DFT results

L10-ordered MnGa, ferromagnetically ordered; DFT-PBEsol; density of states within about 0.4 eV of the Fermi level 0.521 states/eV per atom; spin polarisation near the Fermi level -30.78 %; largest spin moment on one atom 2.416 μB
C4 Hf1 Nb1 Ta2 (Cm, No. 8), -0.75% equibiaxial strain in (001); DFT (LDA); density of states within about 0.2 eV of the Fermi level 0.308 states/eV per atom; energy relative to the unstrained cell 2.847 meV/atom; mean in-plane stress, positive in tension -5.657 GPa